Calculated properties

| crystal | space group | functional | result |
|---|---|---|---|
| C₆H₁₂CuN₄OS₂ | Cc | HSE | maximum absolute local magnetic moment on Cu (atomic-sphere integration) 0.72 Bohr magnetons |
| Zr₆MgO₁₂ | R3̄ | HSE | maximum absolute local magnetic moment on Zr (atomic-sphere integration) 0.12 Bohr magnetons |
| AlCrCl6 | C2 | HSE | maximum absolute local magnetic moment on Cr (atomic-sphere integration) 2.76 Bohr magnetons |
| Mn3GeO4 | Pmn21 | HSE | maximum absolute local magnetic moment on Mn (atomic-sphere integration) 3.88 Bohr magnetons |
| Pa₃Rb₄Si₄O₁₇ | C2/m | HSE | maximum absolute local magnetic moment on Pa (atomic-sphere integration) 0.69 Bohr magnetons |
| Sr₂Mn₃H₂P₄O₁₆ | P2₁/c | HSE | maximum absolute local magnetic moment on Mn (atomic-sphere integration) 4.30 Bohr magnetons |
| LiBi2PdO6 | R3 | HSE | maximum absolute local magnetic moment on O (atomic-sphere integration) 0.18 Bohr magnetons |
| ordered K₀.₅Na₀.₅FeCl₄ | C2/m | HSE | maximum absolute local magnetic moment on Fe (atomic-sphere integration) 3.94 Bohr magnetons; maximum absolute local magnetic moment on Cl (atomic-sphere integration) 0.15 Bohr magnetons |
| FePbBr₅ | C2/c | HSE | maximum absolute local magnetic moment on Fe (atomic-sphere integration) 3.92 Bohr magnetons; maximum absolute local magnetic moment on Br (atomic-sphere integration) 0.13 Bohr magnetons |
| CrCoCuO₄ | P4₁22 | HSE | maximum absolute local magnetic moment on Cr (atomic-sphere integration) 2.45 Bohr magnetons; maximum absolute local magnetic moment on Co (atomic-sphere integration) 2.45 Bohr magnetons; maximum absolute local magnetic moment on Cu (atomic-sphere integration) 1.03 Bohr magnetons; maximum absolute local magnetic moment on O (atomic-sphere integration) 0.23 Bohr magnetons |
| GaFe₂LaCa₂O₈ | Pm | HSE | maximum absolute local magnetic moment on Fe (atomic-sphere integration) 3.96 Bohr magnetons; maximum absolute local magnetic moment on O (atomic-sphere integration) 0.18 Bohr magnetons |
| CrAg₂Br₆ | P1̄ | HSE | maximum absolute local magnetic moment on Cr (atomic-sphere integration) 2.94 Bohr magnetons; maximum absolute local magnetic moment on Ag (atomic-sphere integration) 0.15 Bohr magnetons; maximum absolute local magnetic moment on Br (atomic-sphere integration) 0.13 Bohr magnetons |
| β-Nb₃Br₈ | - | HSE | maximum absolute local magnetic moment on Nb (atomic-sphere integration) 0.18 Bohr magnetons |
| VNpNaCl₆ | P3̄1c | HSE | maximum absolute local magnetic moment on Np (atomic-sphere integration) 3.69 Bohr magnetons; maximum absolute local magnetic moment on V (atomic-sphere integration) 2.49 Bohr magnetons |
| Mo₃Fe₂NaO₁₂ | P1̄ | HSE | maximum absolute local magnetic moment on Fe (atomic-sphere integration) 4.03 Bohr magnetons; maximum absolute local magnetic moment on O (atomic-sphere integration) 0.11 Bohr magnetons |
| CuMg30ZnO32 | P4/mmm | HSE | maximum absolute local magnetic moment on Cu (atomic-sphere integration) 0.77 Bohr magnetons |